First-principles data

At the GGA-PBEsol level, Ru on Ag's site at the 1/2⟨110⟩ edge dislocation in Ag [No. 225] (dislocation with b = 1/2⟨110⟩ lying along ⟨112⟩ in the (111) slip plane, defect–image distance 9.9 Å along the line) shows a distance from Ru to its nearest atom (at the core) of 2.76 Å, a Löwdin charge of Ru (at the core) of -0.38 e, a distance of its best site from the core's centre of 6.4 Å and an excess Voronoi volume of its best site in the clean core of -2.1 %.